Calculations on the band of the O-H stretch of OH bonded to Si (4 modes per cell) on Si(100)-(2×1) with 0.5 ML OH and 0.5 ML H (one of each on every dimer, OH all on one side of the row) (cell covering 1.2 square nanometres) with PBEsol (remark: not checked against measurements; rough, from few k-points) yield an in-plane IR intensity per cell (x + y) of 280 km/mol.
Calculations on the band of the bend of OH bonded to Si (the lower in wavenumber of 2 such; 2 modes per cell) at the reacting site after the step O-HfCl3* + N2H4 → O-HfCl2(NHNH2)* + HCl (earlier: HfCl4 binds at O-H and loses Cl as HCl) on SiO2(101) (α-cristobalite, 4.9 single silanols/nm²) (cell covering 1.6 square nanometres) with r2SCAN+rVV10 (remark: not checked against measurements; the product may have lower forms; less sure, as it couples to atoms that were held) yield an IR intensity per cell from the dynamic dipole normal to the surface of 67 km/mol.